First-principles data

Hf solute in titanium monocarbide (TiC) (Fm3̄m, #225) (rich limits from the elemental reference phases or the onset of spontaneous vacancy formation, neglecting secondary compound phases) was studied in RPBE on r²SCAN geometries (remark: the same calculation in r2SCAN missed its lab check; this route is in doubt), where its Q (V_Ti mechanism, equilibrium, Ti-rich, from the most stable site) equals 9.76 eV and its equilibrium activation energy for diffusion by the Ti vacancy mechanism, relative to its most stable site (C-rich limit) equals 9.26 eV.

Dissolved La in Ti5Si3 (P63/mcm) (rich limits set by the pure elements or spontaneous vacancies, ignoring other compounds) was studied in optB86b-vdW on r²SCAN geometries (remark: the same calculation in r2SCAN missed its lab check; this route is in doubt), where its Q (V_Ti mechanism, equilibrium, Ti-rich, from the most stable site) equals 5.22 eV and its equilibrium activation energy for diffusion by the Ti vacancy mechanism, relative to its most stable site (Si-rich limit) equals 3.98 eV.

Dissolved Hf in TiSi (Pnma) (rich limits set by the pure elements or spontaneous vacancies, ignoring other compounds) was studied in optB86b-vdW on r²SCAN geometries (remark: the same calculation in r2SCAN missed its lab check), where its Q (V_Ti mechanism, equilibrium, Ti-rich, from the most stable site) equals 6.64 eV and its equilibrium activation energy for diffusion by the Ti vacancy mechanism, relative to its most stable site (Si-rich limit) equals 5.09 eV.

Within PBEsol on r²SCAN geometries, Zr solute in titanium disilicide (TiSi₂) (Cmcm, #63) (rich limits from the elemental reference phases or the onset of spontaneous vacancy formation, neglecting secondary compound phases) (remark: the same calculation in r2SCAN missed its lab check; this route is in doubt) is found to have a Q (V_Ti mechanism, equilibrium, Ti-rich, from the most stable site) of 8.60 eV and an equilibrium activation energy for diffusion by the Ti vacancy mechanism, relative to its most stable site (Si-rich limit) of 6.59 eV.

Within optB86b-vdW on r²SCAN geometries, Ga solute in dititanium nitride (Ti₂N) (P4₂/mnm, #136) (rich limits from the elemental reference phases or the onset of spontaneous vacancy formation, neglecting secondary compound phases) (remark: the same calculation in r2SCAN missed its lab check; this route is in doubt) is found to have a Q (V_Ti mechanism, equilibrium, Ti-rich, from the most stable site) of 6.30 eV and an equilibrium activation energy for diffusion by the Ti vacancy mechanism, relative to its most stable site (N-rich limit) of 3.56 eV.